DFT results

r2SCAN+rVV10+SOC run on NbRh₇ in Fm3̄m finished: density of states within about 0.4 eV of the Fermi energy = 0.993 states/eV per atom
DFT-HSE06 run on Ca3Ir4Si4 in I-42m, Co substituting for Ir, 1 in 12 finished: density of states within about 0.4 eV of the Fermi energy = 0.346 states/eV per atom
r2SCAN+SOC run on HfTaNbC3 in P4mm, neutral C vacancy (next to 1 Hf, 4 Nb and 1 Ta), 48-atom cell finished: density of states within about 0.4 eV of the Fermi energy = 0.285 states/eV per atom
DFT-PBEsol run on Ca₃InO in Pm3̄m, Na_Ca, doped with 4.17% sodium finished: density of states within about 0.4 eV of the Fermi energy = 0.550 states/eV per atom
DFT-PBEsol run on TaRh2Zn in I4/mmm, Hg substituting for Zn, 1 in 8 finished: density of states within about 0.4 eV of the Fermi energy = 0.338 states/eV per atom
DFT-r2SCAN run on Ag4Al3 in Immm, neutral Ag vacancy (next to 6 Ag and 6 Al), 35-atom cell finished: density of states within about 0.4 eV of the Fermi energy = 0.273 states/eV per atom
r2SCAN+rVV10 run on UV2 in Fd-3m, La substituting for U, 1 in 8 finished: density of states within about 0.4 eV of the Fermi energy = 1.617 states/eV per atom
HISS run on CaMg₄Rh in Pmma, neutral Mg_Ca, 24 atoms per supercell finished: density of states within about 0.4 eV of the Fermi energy = 0.406 states/eV per atom
DFT-r2SCAN run on Al₂GaP₃ in C2/m finished: density of states within about 0.4 eV of the Fermi energy = 0.357 states/eV per atom
DFT-PBEsol run on Ni₆In₂N in Fm3̄m, neutral V_In, 36 atoms per supercell (remark: doubtful: the average over energy may be far from the value at the Fermi level itself, and can even change the other way) finished: density of states within about 0.4 eV of the Fermi energy = 0.640 states/eV per atom
HSEsol run on φ-AgIn₂, Au_In, 1-in-16 replacement finished: density of states within about 0.4 eV of the Fermi energy = 0.323 states/eV per atom
DFT-r2SCAN run on PtCu3Zn4 in Pmma, neutral Zn vacancy (site 1 of 2), 32-atom cell finished: density of states within about 0.4 eV of the Fermi energy = 0.289 states/eV per atom
vdW-DF run on TiSi₂ in P3₂12, Cr_Si, 1-in-18 replacement finished: density of states within about 0.4 eV of the Fermi energy = 0.519 states/eV per atom
DFT-HSE06 run on Sr₂MgPd₄Si₃ in P4̄m2, Ge_Si (4-fold site), 1-in-12 replacement finished: density of states within about 0.4 eV of the Fermi energy = 0.418 states/eV per atom
DFT-PBEsol run on Zr₂Cu₂P₃ in P1̄ finished: density of states within about 0.4 eV of the Fermi energy = 0.367 states/eV per atom
DFT-HSE06 run on V₃Mo₅N₈ in P2/m, neutral Vac_N (site 3 of 4), 32 atoms per supercell finished: density of states within about 0.4 eV of the Fermi energy = 0.293 states/eV per atom